We ran r²SCAN+rVV10 on La4O4Te3Br4 in P2 and found that its V/N is 27.5 A^3/atom.
We ran r²SCAN+U on Li2WTcO6 in Pc and found that its V/N is 10.2 A^3/atom.